Computed values

We ran PBE on B2AsN in P-4m2 (remark: doubtful: it includes the strain energy of another functional's geometry) and found that its energy of mixing from BN and BAs in the F-43m structure is 714.3 meV/atom.